Simulation summary

DFT-PBE run on trigonal CoRu [P-3m1], constrained to the RuRh lattice finished: near-Fermi-level density of states (DOS, window half-width ≈ 0.2 eV) = 1.219 states/eV per atom, ⟨vF⟩ = 3.288 10⁵ m/s, spin polarisation near the Fermi level = -22.37 %, highest spin magnetic moment among all atomic sites = 1.740 Bohr magnetons, isotropically averaged Drude plasma energy = 5.812 eV, in-plane Drude plasma frequency = 5.801 eV
DFT-PBEsol run on orthorhombic NiPdPtCo [Pmmm] finished: cell volume per atom = 13 Å3/atom
PBE+D3(BJ) run on 1T-platinum(IV) sulfide [P-3m1], constrained to the PtSe2 lattice finished: calculated lowest direct band-gap energy E_dir = 0.549 eV
DFT (LDA) run on Sc5AlN6 [R3], on the lattice of Ga5AlN6 finished: electron effective mass m* = 1.66 m_0